First-principles data

| compound | symmetry | system | functional | remark | ordinary Hall effect (OHE) coefficient in a weak a-axis magnetic field at 295 K (negative for electrons) [×10⁻¹⁰ m³/C] | low-field ordinary Hall coefficient R<sub>H</sub> at 295 K for B ∥ c [×10⁻¹⁰ m³/C] | low-field ordinary Hall constant at 295 K, averaged over field directions (positive if hole-like) [×10⁻¹⁰ m³/C] |
|---|---|---|---|---|---|---|---|
| ReBe<sub>2</sub> | P6<sub>3</sub>/mmc, No. 194 | r2SCAN structure | r2SCAN + Boltzmann transport with a constant mean free path | this method missed its lab check; the bands' parts of the mean Hall coefficient nearly cancel, so unequal scattering could change even its sign | 0.392 | -2.76 | -0.660 |